When SrF2(111) [Fm-3m] deposited on C(110) [Fd-3m] is calculated with r2SCAN+rVV10, the interface dipole potential is -1.10 eV.

We ran r2SCAN+rVV10 on WSe2(0001) [P6_3/mmc] deposited on InPO4(001) [Cmcm] and found that its interface dipole potential is -1.01 eV.

We ran r2SCAN+rVV10 on BN(0001) [P6_3/mmc] deposited on BAs(111)B [F-43m] and found that its interface dipole potential is -0.410 eV.